According to r2SCAN, a (10-11)-oriented surface of Zr3Al4C6 (space group R-3m) (C termination above Zr and Al) has an average surface stress (fxx + fyy)/2 (positive in tension) of -0.2 N/m.
According to r2SCAN, the (100) surface of CaIn5O8 (space group F-43m) (ending in half a plane of In over 2 O) has an average surface stress (fxx + fyy)/2 (positive in tension) of 0.9 N/m.
At the r²SCAN+rVV10 level, the (100) surface of Hg2SnS2Br2 (space group P21/c) (ending in Br over SnS) shows an average surface stress (fxx + fyy)/2 (positive in tension) of 0.2 N/m.
According to r2SCAN, a (102)-oriented surface of SrPtIn6 (space group P4/mmm) (In termination above In and In) has an average surface stress (fxx + fyy)/2 (positive in tension) of 1.1 N/m.
According to r²SCAN+rVV10, a (010)-oriented surface of Tl4Nb2S11 (space group P-1) (S termination above Tl, S, S, S, Nb and S) has an average surface stress (fxx + fyy)/2 (positive in tension) of 0.1 N/m.
According to r2SCAN, a (10-10)-oriented surface of Zr6FeTe2 (space group P-62m) (Zr termination above Te) has an average surface stress (fxx + fyy)/2 (positive in tension) of 0.0 N/m.
At the r²SCAN+rVV10 level, a (001)-oriented surface of Bi3SbSe3 (space group P21/m) (BiSe2 termination above 2 Bi) shows an average surface stress (fxx + fyy)/2 (positive in tension) of -0.1 N/m.
At the r2SCAN level, a (001)-oriented surface of La2Au4Zn3Al (space group P-4m2) (half a plane of Au termination above Zn) shows an average surface stress (fxx + fyy)/2 (positive in tension) of 1.0 N/m.
According to r²SCAN+rVV10, a (001)-oriented surface of LaAgSb2 (space group P4/nmm) (half a plane of Sb termination above La) has an average surface stress (fxx + fyy)/2 (positive in tension) of 0.0 N/m.
At the r2SCAN level, a (0001)-oriented surface of Nb2C (space group P-3m1) (Nb termination above C) shows an average surface stress (fxx + fyy)/2 (positive in tension) of 2.1 N/m.
According to r2SCAN, a (11-20)-oriented surface of Ca10Al6Ge9 (space group R-3m) (Ca termination above Ge) has an average surface stress (fxx + fyy)/2 (positive in tension) of 0.3 N/m.
At the r2SCAN level, a (110)-oriented surface of Sc5Ge2Te2 (space group Cmce) (half a plane of Sc termination above Sc and Ge) shows an average surface stress (fxx + fyy)/2 (positive in tension) of 0.6 N/m.
According to r2SCAN, a (100)-oriented surface of Li2Sr3 (space group P42/mnm) (Sr termination above Sr and 2 Li) has an average surface stress (fxx + fyy)/2 (positive in tension) of 0.2 N/m.
According to r²SCAN+rVV10, a (0001)-oriented surface of PbSnTe2 (space group R-3m) (half a plane of Sn termination above Te) has an average surface stress (fxx + fyy)/2 (positive in tension) of 0.3 N/m.
According to r2SCAN, a (10-11)-oriented surface of Ba2H3Br (space group P-3m1) (half a plane of H termination above H and Ba) has an average surface stress (fxx + fyy)/2 (positive in tension) of 0.2 N/m.
At the r2SCAN level, a (001)-oriented surface of Ag5InF8 (space group C2/m) (half a plane of Ag termination above F) shows an average surface stress (fxx + fyy)/2 (positive in tension) of 0.0 N/m.
According to r2SCAN, a (10-10)-oriented surface of Ta4AlC3 (space group P63/mmc) (Al (out of Ta4Al) termination above 4 Ta (out of Ta4Al) and 6 C) has an average surface stress (fxx + fyy)/2 (positive in tension) of 2.1 N/m.
At the r2SCAN level, a (10-10)-oriented surface of Sc6CoSb2 (space group P-62m) (Sc termination above Sb) shows an average surface stress (fxx + fyy)/2 (positive in tension) of 0.0 N/m.
According to r2SCAN, the (10-11) surface of NiCu3 (space group R-3m) (ending in half a plane of Cu over Cu and Ni) has an average surface stress (fxx + fyy)/2 (positive in tension) of 1.5 N/m.
At the r2SCAN level, a (0001)-oriented surface of Cu3PO4 (space group P-3m1) (3 O termination above 3 Cu) shows an average surface stress (fxx + fyy)/2 (positive in tension) of 1.1 N/m.
According to r²SCAN+rVV10, a (110)-oriented surface of zinc-blende CdSe (CdSe termination above CdSe) has an average surface stress (fxx + fyy)/2 (positive in tension) of 0.3 N/m.
According to r2SCAN, the (011) surface of Cs2Li3GaO4 (space group Ibam) (ending in Li over O) has an average surface stress (fxx + fyy)/2 (positive in tension) of 0.5 N/m.
At the r2SCAN level, a (10-14)-oriented surface of V2PdC (space group R-3m) (V termination above PdC) shows an average surface stress (fxx + fyy)/2 (positive in tension) of 2.6 N/m.
According to r2SCAN, the (100) surface of LaCo2AsN (space group Cmcm) (ending in LaCo2AsN over LaCo2AsN) has an average surface stress (fxx + fyy)/2 (positive in tension) of 0.0 N/m.
According to r2SCAN, a (011)-oriented surface of Ca2P2S6 (space group P21/c) (CaS termination above 4 S) has an average surface stress (fxx + fyy)/2 (positive in tension) of 0.1 N/m.
At the r2SCAN level, a (001)-oriented surface of KTlO (space group C2/m) (K termination above O) shows an average surface stress (fxx + fyy)/2 (positive in tension) of 0.3 N/m.
At the r²SCAN+rVV10 level, a (10-10)-oriented surface of CaLa2Se3 (space group P-3m1) (Se (out of LaSe) termination above La (out of LaSe) and CaSe) shows an average surface stress (fxx + fyy)/2 (positive in tension) of 0.4 N/m.
At the r2SCAN level, a (100)-oriented surface of C15 LaMg2 (space group Fd-3m) (half a plane of Mg termination above La) shows an average surface stress (fxx + fyy)/2 (positive in tension) of 0.5 N/m.
According to r2SCAN, a (110)-oriented surface of Sr3Pt4Al4 (space group I-43m) (half a plane of Sr termination above Pt) has an average surface stress (fxx + fyy)/2 (positive in tension) of 0.5 N/m.
According to r2SCAN, the (110) surface of thortveitite-type Ca2As2O7 (space group C2/m) (ending in 2 O over Ca) has an average surface stress (fxx + fyy)/2 (positive in tension) of 1.0 N/m.
According to r²SCAN+rVV10, a (103)-oriented surface of BaPd2Sb2 (space group I4/mmm) (Pd termination above Sb) has an average surface stress (fxx + fyy)/2 (positive in tension) of 0.1 N/m.
According to r2SCAN, a (10-14)-oriented surface of SrAuAl4Ge2 (space group R-3m) (Al termination above Al and Ge) has an average surface stress (fxx + fyy)/2 (positive in tension) of 0.6 N/m.